Calculated properties

Compound & Space group & Method & Volume [Å3/atom] \\
\hline
HfTiMoCu & Imm2 & PBEsol & 15.8 \\
Cd3Mg3S2Se4 & P3m1 & PBEsol & 25.9 \\